Calculations on the (0001) surface plane of GaInO3 in R-3 (film 14.3 angstroms in thickness) with PBE yield a conduction band minimum below the vacuum level of 4.5 eV.
With r2SCAN, we obtain for the point defect Co_Si× in fluorite-type cobalt disilicide in Fm-3m (Si-rich environment, 48 atoms per supercell) (remark: doubtful) a formation energy E_f of 2.4 eV.
Calculations on orthorhombic nickel germanide with WC (remark: doubtful: it includes the strain energy of another functional's geometry) yield a heat of formation of -0.3 eV per atom.
With PBEsol, we obtain for the (11-20) surface plane of ordered Hg0.25Zn0.75S in P3m1 (film 9.6 angstroms in thickness) an average nearest-neighbour interatomic distance of 2.309 Å, a separation of the film's two opposite outermost atomic planes of 8.609 Å and a smallest interatomic separation of 2.227 Å.
Calculations on TiNbAlC in P-3m1 with PBE yield a mean density of states in a window of roughly ±0.4 eV centred on E_F of 0.349 states/eV per atom.
With SevenNet-l3i5+D3(BJ) (machine-learned potential), we obtain for CdLi6Br8 in Fm-3m a cell volume per atom of 22 Å³/atom.
Calculations on the (101) surface plane of dinickel boride in I4/mcm (film 4.8 angstroms in thickness) with PBEsol yield an average nearest-neighbour interatomic distance of 2.032 Å, a separation of the film's two opposite outermost atomic planes of 3.498 Å and a smallest interatomic separation of 2.027 Å.
Calculations on the point defect Ge_Si in Mn5Si3-type pentatitanium trisilicide (16.7% Ge doping) with r2SCAN yield an a-axis lattice constant of 7.464 Å, a length of lattice vector c of 5.133 Å, an average bond length at the dopant site (11 nearest neighbors) of 2.738 Å and an atomic volume change ΔΩ/Ω_0 of 0.734 %.
With PBE, we obtain for the (010) surface plane of W2VSi6 in C2/m (film 4.5 angstroms in thickness) an E_vac − E_F of 4.5 eV.
Calculations on a two-dimensional crystal of Sn3SSe5 in R3 (2-layer slab) with LDA (remark: doubtful) yield an ionization energy of 6.2 eV.
With PET-OMat-S+D3(BJ) (machine-learned potential), we obtain for ordered Al0.5Ga0.5Te0.5Se0.5 in P3m1 a compression modulus of 28 GPa.
With PBEsol, we obtain for PdTiSi2 in Pmc2_1 an a-axis lattice constant of 3.730 Å, a lattice parameter b of 4.766 Å, a length of lattice vector c of 6.539 Å, a volumetric mass density of 6.013 g/cm^3, an average nearest-neighbour interatomic distance of 2.444 Å and a smallest interatomic separation of 2.437 Å.